First-principles data

1. RbI, sheet: LDA (remark: without LO-TO splitting) ω_max(Γ) 97 cm-1
2. Mg3ZnSe4 (#65): LDA+U calculated E_gap 0.3 eV
3. B2NAs (#115), same cell size and shape as B2NP: PBE lowest zone-center optical phonon frequency (negative if imaginary) 296.2 cm-1
4. TiSiSb2O (#8): PBEsol density ρ 5.345 g/cm³, mean NN distance 2.092 Å, lattice parameter a 5.777 Å, unit-cell parameter b 5.299 Å, c 7.318 Å, conventional unit cell angle β 111.5 degrees
5. ZrPCl (#156), (0001) plane strained biaxially by -2.4%: PBE calculated E_gap 1.5 eV
6. SnSi4C5 (#156), under +2.25% shear between [1-100] and [11-20]: r2SCAN effective mass of electrons 0.34 m0
7. GaAlBP3 (C2221), +3% shear strain between [010] and [001]: PBE mean NN distance 2.130 Å, minimum first-shell coordination distance d_min of P 2.003 Å, first-shell P bond distance (max.) 2.046 Å
8. Zn2Al2O5 (#194): r2SCAN effective mass of electrons 0.33 m0